According to r2SCAN, In3Ga2 (P4/mbm, no. 127) has a Ga–Ga nearest-neighbor distance of 2.58 Å and a minimum In–Ga interatomic distance of 2.95 Å.

At the r2SCAN level, Zr2Ni3Al5 (Cmc21) shows a minimum Ni–Al interatomic distance of 2.39 Å and a minimum Zr–Ni interatomic distance of 2.59 Å.

At the r2SCAN level, Sr2Pd5Ag12 (R-3m) shows a minimum Pd–Ag interatomic distance of 2.73 Å, a Pd–Pd nearest-neighbor distance of 2.76 Å and a minimum Sr–Pd interatomic distance of 3.15 Å.

According to r2SCAN, RbPu(CO3)2 (C2/c, no. 15) has a minimum C–O interatomic distance of 1.27 Å, a minimum Pu–O interatomic distance of 2.38 Å and a minimum Rb–O interatomic distance of 2.93 Å.